Simulation summary

With rev-vdW-DF2, we obtain for Ir(CH2CHCH) adsorbed on Si-terminated IrSi(011) (axes b < a < c) precovered with 15.3 Si per nm² (1.57 nm² cell) (remark: the surface itself rearranges; the layer is metastable) a shortest Ir–Si bond length between adsorbate and surface of 2.42 Å, a shortest bond from adsorbate Ir to surface Ir of 3.01 Å, a shortest C–Si bond length between adsorbate and surface of 1.85 Å, a longest C-H bond length in the adsorbate of 1.11 Å, a longest C-C bond length in the adsorbate of 1.49 Å and an Ir-C bond length of the adsorbed species of 2.19 Å.